When the (20-21) surface of ScNbCoAl3 (P63mc) is calculated with DFT-r2SCAN, the surface formation energy is 1.8 J m⁻². When Be3AlN3(11-20) (R3m, No. 160) is calculated with DFT-r2SCAN, the surface formation energy is 1.8 J m⁻². When the (133) surface of Ti3AlGeSi4 (Cmc21) is calculated with DFT-r2SCAN, the surface formation energy is 1.6 J m⁻². We ran DFT-r2SCAN on Ti2Al2N(01-12) (P-3m1, No. 164) and found that its surface formation energy is 1.3 J m⁻².